Computed values

| Crystal | Symmetry | Case | Method | Remark | Result |
|---|---|---|---|---|---|
| Pb8S5Se3 | P-1 | - | rev-vdW-DF2 | - | calculated largest energy gap near the Fermi level 0.372 eV; calculated E$_{gap}$ (HOMO-LUMO) 0.372 eV |
| Pd3Ag | P63/mmc | (0001) surface, 6.9 Å film | EAM (force field) | - | specific surface energy 1.4 J m⁻² |
| Cu2HgSiSTe3 | Cm | Sb substituting for Te (site 1 of 2), 1 in 12 | DFT-LDA | - | substitution energy E$_{sub}$ 0.6 eV |
| Ru$_5$PtAg$_4$Cu$_4$ | P$\bar{1}$, #2 | - | hybrid DFT (HSE06) | - | ΔE$_f$ 0.3 eV atom⁻¹ |
| Zr$_2$TiNb$_3$N$_6$ | P3m1, #156 | V$_\text{N}^{0}$ (site 5 of 6), 48-atom cell | DFT (r2SCAN) | - | N(E) within ~0.4 eV of E$_F$ 0.354 states/eV per atom |
| GaAlSeS | P$\bar{3}$m1, #164 | Ga$_\text{Al}^{0}$, 32-atom cell, from the pure elements | PET-OMat-S+D3(BJ) (machine-learned potential) | - | energy of formation 0.2 eV |
| Ba$_2$NiO$_4$ | I4/mmm, #139 | (001) face, 6.4 Å film | DFT (PBEsol) | - | work function φ 3.0 eV |
| Ga$_2$SeS | R3m, #160 | 2D slab, 2 layers | DFT (r2SCAN) | - | calculated band-gap energy 2.2 eV |
| GaAlSb$_2$ | Pmn2$_1$, #31 | (100) face, 13.0 Å film | LAK | doubtful: it includes the strain energy of another functional's geometry | specific surface energy 0.5 J m⁻² |
| Fe$_3$PtNi$_2$ | P4/mmm, #123 | - | DFT (PBEsol) | - | V/N 12 Å³ per atom |
| RbKSe$_5$ | Cm, #8 | V$_\text{K}^{0}$, 28-atom cell, from the pure elements | DFT (r2SCAN) | - | energy of formation 3.0 eV |
| CdHg4S2Se3 | Imm2 | (100) surface, 4.3 Å film | hybrid DFT (HSE06) | - | E$_{vac}$ − E$_{CBM}$ 4.0 eV |